crystal, symmetry, system, method, remark, result
trigonal Nb2N, No. 162, point defect Cd_{i}, optB86b-vdW on r²SCAN geometries, not checked against measurements, heat of solution of Cd from bulk cadmium 7.25 eV
bare GaAs (001) face with the α variant of the centered 4×4 reconstruction, -, "reaction AsH2C(CH3)3(g) → AsHC(CH3)3* + H* (dissociative adsorption; AsHC(CH3)3 goes to the Ga atom and H to the As atom) at the two atoms of one dimer (bare Ga and bare As), middle dimer of the dimer group, 1.28 nm² slab cell", r²SCAN+rVV10, this method missed its lab check on barriers, "surface reaction barrier from the adsorbed reactant, E_act 1.27 eV; ETS − E(separated reactants) 0.13 eV; reverse reaction barrier 1.02 eV"
a-GaZnO (Ga:Zn = 1:2), -, "Zn atom (bonded to 4 O; to 5 O without the defect; 2.26 Å from the defect) at an O vacancy holding two H (charge +2; as one H on metal and a hydroxyl; the missing O was bonded to 1 Ga and 3 Zn; nearest metals Ga at 1.7 Å, Zn at 2.3 Å, Zn at 2.8 Å, Zn at 3.0 Å and Zn at 3.4 Å)", HSE06 on r²SCAN geometries, such values missed their lab check; a learned potential made the glass, ⁶⁷Zn quadrupole coupling constant (C_Q) -29.3 MHz
rutile SnO2, P42/mnm, "Cd on Sn's site, in its lowest form at each charge", DD-r²SCAN, not checked against measurements, "relaxation volume at charge -2, Fermi level at the top of the valence band 10.7 Å³; relaxation volume (charge state -2, electron reservoir at the CBM) -6.5 Å³; biaxial strain coefficient of the formation energy ((001) plane, tensile strain positive) in charge state -2, Fermi energy at the valence-band maximum -181 meV/%; ∂E_form/∂ε for [100] uniaxial loading with free lateral relaxation, tensile strain positive, charge -2, Fermi energy at the VBM -36 meV/%"
amorphous In-Zn oxide (In:Zn = 1:5), -, "O atom (neighbours Zn at 1.89 Å (which has 4 O), Zn at 1.96 Å (4 O), Zn at 2.07 Å (5 O), In at 2.24 Å (6 O); 3.65 Å from the defect) at an O vacancy holding one H (charge -1; as H on metal; the missing O was bonded to 2 In and 2 Zn; nearest metals Zn at 1.8 Å, In at 2.3 Å, In at 2.4 Å, Zn at 2.7 Å and Zn at 3.6 Å)", HSE06 on r²SCAN geometries, "such values missed their lab check; a learned potential made the glass; it may ionize in a larger cell; metals trap two of the electrons, and in HSE06 such forms are almost never as stable as charge +1", ¹⁷O quadrupole coupling constant (C_Q) -2.85 MHz; EFG asymmetry parameter η 0.48
hydroxylated α-Al2O3(0001) with a bridging OH density of 15.3 nm⁻², -, "band of the bend of OH bonded to two Al (the 2nd highest in wavenumber of 3 such; one mode per cell) at the reacting site before the step Ru(dmbd)(CO)3 → Ru(dmbd)(CO)2* + CO (dmbd = 2,3-dimethylbutadiene), supercell cross-section 1.4 nm²", rev-vdW-DF2, "not checked against measurements; less sure, as it couples to atoms that were held", infrared intensity per cell for polarization perpendicular to the surface 0.0 km/mol
HfZrO4, No. 7, "Al_{Hf}–Sr_{Hf} complex, polar o-phase, (001) planes stacked Hf/Zr/Hf/Zr, q = -3", DFT-r2SCAN, such values missed their lab check, "defect-induced change in the 1s binding energy of one oxygen atom 1.2 Å from the center of the defect (initial-state model, relative to the perfect crystal) -1.00 eV; defect-induced change in the 1s binding energy of one oxygen atom 1.8 Å from the center of the defect (initial-state model, relative to the perfect crystal) -0.37 eV; defect-induced change in the 1s binding energy of one oxygen atom 2.3 Å from the center of the defect (initial-state model, relative to the perfect crystal) -0.56 eV; defect-induced change in the 1s binding energy of one oxygen atom 2.7 Å from the center of the defect (initial-state model, relative to the perfect crystal) -0.78 eV; defect-induced change in the 1s binding energy of one oxygen atom 2.8 Å from the center of the defect (initial-state model, relative to the perfect crystal) -0.74 eV; average change in oxygen 1s binding energy from its perfect-crystal value for 2 atoms 2.9 Å from the defect center (initial-state approximation) -0.58 eV"
NiAl(100) slab with one Ag atom substituted at the Ni site 1.4 Å below its Al-terminated surface, -, -, rev-vdW-DF2, "this method missed its lab check on pure metals; the clean slab may be magnetic; metastable, as a structure with a displaced host atom lies lower", "ΔE for host + Ag(s) → host with Ag replacing one Ni + Ni(s, ferromagnetic) 1.55 eV"
"Ir(111) + 1/4 ML O (fcc hollows, 2×2)", -, "band of the bend of CH bonded to two C and Ru (mixed with the C-C stretch of CH bonded to two C and Ru; the 2nd highest in wavenumber of 7 such; one mode per cell) at the reacting site after the step RuCp2 → C10H9Ru* + H* (RuCp2 dissociates at a C-H bond of a ring), supercell cross-section 1.0 nm²", r²SCAN+rVV10, not checked against measurements; the product may have lower forms, infrared intensity per cell for polarization perpendicular to the surface 0.1 km/mol
Zn_Al defect near the interface between amorphous Al2O3 and the amorphous In3GaZn2O8 beneath it, -, "0.3 Å deep in the a-Al2O3 layer measured from interface 1, bonded to 4 O", DFT-r2SCAN, one site in one model; the glass itself may hold the carrier; the same calculation in HSE06 missed its lab check, defect level (0/-1) above EV of a-In3GaZn2O8 0.26 eV
gas-phase Nb(2-propyl)Cl4 → NbCl4 + 2-propyl, -, -, ωB97M-V//ωB97X-D3(BJ), not checked against measurements, BDE at 0 K 1.33 eV
cubic NbC, No. 225, point defect Cd_{Nb}, PBEsol on r²SCAN geometries, not checked against measurements; the ideal crystal is unstable in this method, solution energy of Cd relative to bulk Cd and bulk Nb 5.59 eV